{"formula": "niobium monocarbide (1 1 0)", "sg": "#216", "case": "film 3.4 angstroms in thickness", "xc": "LDA", "work function [eV]": 4.38, "lab value": "NbC (Fm-3m): work function 3.8 eV"}
{"formula": "LuYPCl", "sg": "R3m", "case": "(11-20) surface, 5.9 Å film", "xc": "PBEsol", "work function [eV]": 3.06}
{"formula": "Heusler MnCo2Si (1 1 0)", "case": "film 3.9 angstroms in thickness", "xc": "r2SCAN+rVV10", "remark": "doubtful", "work function [eV]": 4.64}
{"formula": "B2 GaCo (1 1 0)", "sg": "#221", "case": "film 8.2 angstroms in thickness", "xc": "PBE", "work function [eV]": 4.83}
{"formula": "WMo (0 1 0)", "sg": "#74", "case": "film 8.9 angstroms in thickness", "xc": "PBEsol", "work function [eV]": 4.80}
{"formula": "Si2SnGe (1 1 0)", "sg": "#123", "case": "film 13.6 angstroms in thickness", "xc": "PBE", "work function [eV]": 4.39}
{"formula": "CoAgSn2", "sg": "Pmn21", "case": "(010) surface, 6.9 Å film", "xc": "WC", "work function [eV]": 4.35}
{"formula": "Pt3Ge (0 1 0)", "sg": "#12", "case": "film 11.7 angstroms in thickness", "xc": "LDA", "work function [eV]": 5.60}
{"formula": "hafnium monocarbide (11-20)", "sg": "#186", "case": "film 7.6 angstroms in thickness", "xc": "PBEsol", "work function [eV]": 3.75, "lab value": "HfC (Fm-3m): work function 3.47 eV (298 K)"}
{"formula": "LiC12", "sg": "P6/mmm", "case": "sheet, 1 layer", "xc": "PBE+D4", "work function [eV]": 3.38}
{"formula": "SnSi2CGe2 (1 0 0)", "sg": "#44", "case": "film 7.7 angstroms in thickness", "xc": "PBEsol", "work function [eV]": 4.80}
{"formula": "Ba2IrO4 (0 0 1)", "sg": "#139", "case": "film 13.1 angstroms in thickness", "xc": "LDA", "work function [eV]": 2.25}